Computed values

| Formula | Symmetry | Method | Remark | E_f [eV/atom] |
|---|---|---|---|---|
| AuPb2Ge2 | Aea2 | DFT-PBE | - | 0.06 |
| B7InN8 | Imm2, orthorhombic | DFT (LDA) | doubtful: it includes the strain energy of another functional's geometry | -0.74 |
| ordered In0.4Ga0.6P | R3m, rhombohedral | DFT-PBEsol | - | -0.29 |
| ordered Ga0.25In0.75P0.25Sb0.5As0.25 | Pm, monoclinic | DFT-r2SCAN | - | -0.28 |
| Sn4Ge9Si3 | Cm | DFT-PBE | - | 0.08 |
| ordered Hf0.5Zr0.5Cl3 | P312, trigonal | PW91 | doubtful: it includes the strain energy of another functional's geometry | -1.73 |
| ordered Sn0.5Ge0.5Sb2Te4 | P2/m, monoclinic | rSCAN | doubtful: it includes the strain energy of another functional's geometry | 0.00 |
| ordered In0.75Ga0.25Se | I-42m, tetragonal | PW91 | doubtful: it includes the strain energy of another functional's geometry | -0.44 |
| ordered Sn0.5Ge0.125Si0.375 | Pm, monoclinic | SevenNet-0 (machine-learned potential) | - | 0.13 |
| BInN2 | P-6m2, hexagonal | DFT (LDA) | - | 0.87 |
| AgAl4Pd | P4/mmm, tetragonal | DFT (LDA) | doubtful: it includes the strain energy of another functional's geometry | -0.18 |
| In2GaAlO6 | P-6m2 | PW91 | doubtful: it includes the strain energy of another functional's geometry | -1.99 |